Computed values

According to DFT (r2SCAN), tetragonal Ag<sub>2</sub>SrSnSe<sub>4</sub> (I-42m) has a calculated VBM–CBM gap of 0.0 eV.
At the optB88-vdW level, NiCo3Al4 (P4/mmm) shows a calculated VBM–CBM gap of 0.0 eV.